Computed values

According to r2SCAN ΔSCF on r2SCAN+rVV10 geometries, a Zn atom (in C2H5O3Zn; bonded to C, and to 2 O of the surface) of the adsorbed product of the step O-ZnEt* + O3 → O-Zn(CH2CH2-OOOH)* (earlier: ZnEt2 binds at O-H and loses Et as C2H6) on ZnO(0001) (wurtzite, hydroxylated, 5.6 bridging OH/nm²) (adsorbate coverage of 0.92 per nm²) (remark: not checked against measurements; the slab has an unscreened polarization field; the product may have lower forms) has a core-level Zn 2p3/2 binding-energy shift (relative to Zn bonded to 2 C in gaseous ZnEt2) of -3.54 eV, an initial-state part of the Zn 2p3/2 shift (relative to Zn bonded to 2 C in gaseous ZnEt2) of -2.41 eV and a final-state (screening) part of the Zn 2p3/2 shift (relative to Zn bonded to 2 C in gaseous ZnEt2) of -1.13 eV.

At the r2SCAN ΔSCF on r2SCAN+rVV10 geometries level, a surface Zn atom (bonded to 3 O, and to O of the adsorbate; 0.8 Å below the adsorbate-free surface's top heavy atom) beside intact adsorbed MoO2Cl2 on amorphous InGaZnO$_4$ surface at a coverage of 6.9 OH per nm² (adsorbate coverage of 0.86 per nm²) (remark: its lab check passed, but had no case like this; one small patch, and a learned potential made the glass; the surface is metastable, as it has a lower form; partly dissociated, with a bond stretched by over 18%; at best metastable, as a reacted form is lower; a bond of the surface opens) shows a core-level Zn 2p3/2 binding-energy shift (relative to the substrate's own line) of 0.26 eV, an initial-state part of the Zn 2p3/2 shift (relative to the substrate's own line) of -0.05 eV and a final-state (screening) part of the Zn 2p3/2 shift (relative to the substrate's own line) of 0.31 eV.